Simulation summary

GAM gives RuPt (P4/mmm) (remark: without LO-TO splitting) a top optical phonon of 212 cm-1.
PBEsol predicts that ZnCN2 (I-42d) (-1.5% uniaxial strain along [110]) has an energy relative to the unstrained cell of 0.499 meV/atom and a uniaxial stress, positive in tension of -0.811 GPa.
r2SCAN gives Sr2YS3 (P-3m1) (lattice fixed to that of Ca2YS3) a resistivity times mean free path, ρλ (along c) of 106.3 10⁻¹⁶ Ω m².
PET-OMat-S (machine-learned potential) predicts that anhydrite (CaSO4) has a mean lattice thermal conductivity at 300 K of 4.537 W/(m K) and a mean lattice thermal conductivity at 300 K with a single isotope of each element of 4.572 W/(m K). In experiments on CaSO4 (Cmcm), the thermal conductivity is 5.1 W/(m K) (anhydrite).
PBEsol predicts that NaLi2BrI2 (I4/mmm) (remark: without LO-TO splitting) has a top optical phonon of 179 cm-1.
r2SCAN gives ordered V5In0.5Ga0.5 (C2/m) ((100) in-plane biaxial strain of +1%) a longest distance from Ga to its first shell of neighbours of 3.128 Å and a strain normal to the (100) plane of -0.882 %.
HSE06+D3 gives SeTe2 (P1) (remark: doubtful: the cells may differ in a second way, such as a distortion that only some of them made, so their differences needn't come from the stated change) a lowest optical phonon at the zone centre (negative if imaginary) of 43.80 cm⁻¹.
HSE06 predicts that GaVO4 (F-43m) (lattice fixed to that of AlVO4) has a calculated smallest direct gap of 5.867 eV.